Calculated properties

Calculations on Ta2NiS4 [P-3m1] with r2SCAN+rVV10 yield a magnetic moment of 0.00 μB/atom. Calculations on Li8Fe4O11 [P1] with r2SCAN+U+rVV10 yield a magnetic moment of 0.00 μB/atom. Calculations on In3CrO6 [Ia-3] with r2SCAN+U yield a magnetic moment of 0.00 μB/atom. With r²SCAN, we obtain for MgMnTe2 [I-42d] a magnetic moment of 0.00 μB/atom. With r²SCAN, we obtain for Mg2ZnN2 [I4/mmm] a magnetic moment of 0.00 μB/atom. Calculations on Heusler LiAg2Sn [Fm-3m] with r²SCAN yield a magnetic moment of 0.00 μB/atom. With r2SCAN+U, we obtain for Sr2Mn2O5 [Pbam] a magnetic moment of 0.00 μB/atom. With r2SCAN+rVV10, we obtain for rock-salt ZrSe [Fm-3m] a magnetic moment of 0.00 μB/atom.